Simulation summary

We ran rVV10 on ScTaY in I4mm (remark: doubtful: it includes the strain energy of another functional's geometry) and found that its formation energy is 0.25 eV per atom. We ran LDA on BeCdSe2 in Pmc21 (remark: doubtful: it includes the strain energy of another functional's geometry) and found that its formation energy is -0.62 eV per atom.